Calculated properties

- Y4Ir7Ge6 (yttrium iridium germanide) (Im-3m), neutral Ir self-interstitial, cell size N_atoms = 34: HSE06 density of states within about 0.4 eV of the Fermi level 0.282 states/eV per atom
- Ca2Pd3Al4Ge (calcium palladium aluminum germanide) (P-4m2): r²SCAN density of states within about 0.4 eV of the Fermi level 0.427 states/eV per atom
- SnGeSi4 (P-3m1), neutral Si antisite on the Sn site, cell size N_atoms = 36: PBEsol density of states within about 0.4 eV of the Fermi level 0.125 states/eV per atom
- CrIr7 intermetallic (Fm-3m), Au-for-Ir substitution (next to 12 Ir), site fraction 1/28: PBEsol density of states within about 0.4 eV of the Fermi level 0.853 states/eV per atom, spin polarisation near the Fermi level 13.71 %, largest spin moment on one atom 1.822 μB
- NiAl2O4 (nickel aluminum oxide) (I41/amd), Rh-for-Al substitution, site fraction 1/8: LDA density of states within about 0.4 eV of the Fermi level 0.458 states/eV per atom, spin polarisation near the Fermi level -93.19 %, net spin moment of the cell 7.998 μB, largest spin moment on one atom 1.524 μB
- ScPt2Si2 (P4/nmm), Sn substituting for Si (4-fold site), 1 in 16: r²SCAN density of states within about 0.4 eV of the Fermi level 0.435 states/eV per atom
- Pd8Al2Sb (palladium aluminum antimonide) (C2/m): PBEsol density of states within about 0.4 eV of the Fermi level 0.427 states/eV per atom
- Zr3Ru2Si4 (zirconium ruthenium silicide) (C2/m): r²SCAN density of states within about 0.4 eV of the Fermi level 0.473 states/eV per atom
- NbWV2S8 (P3m1), neutral Li interstitial, 36-atom cell: rVV10 density of states within about 0.4 eV of the Fermi level 0.427 states/eV per atom, spin polarisation near the Fermi level -26.08 %, net spin moment of the cell 4.998 μB, largest spin moment on one atom 0.681 μB
- La2AgZn4Ge3 (lanthanum silver zinc germanide) (C222): HISS density of states within about 0.4 eV of the Fermi level 0.192 states/eV per atom
- AlB2-type niobium diboride (P6/mmm): LDA density of states within about 0.4 eV of the Fermi level 0.346 states/eV per atom
- RhZn15 intermetallic (P312), neutral B at an interstitial site, cell size N_atoms = 48: r²SCAN density of states within about 0.4 eV of the Fermi level 0.207 states/eV per atom